## LiBO2 (space group I-42d), element: Li
r2SCAN results
effective volume of the most weakly bound Li atom: -0.1 Å³
change in total magnetic moment of the cell on removing one Li atom: 1 Bohr magnetons

## cubic garnet Li3Nd3Te2O12, element: Li
PBEsol results
remark: 4f moments left out
effective volume of the most weakly bound Li atom: -1.5 Å³
change in total magnetic moment of the cell on removing one Li atom: 0.97 Bohr magnetons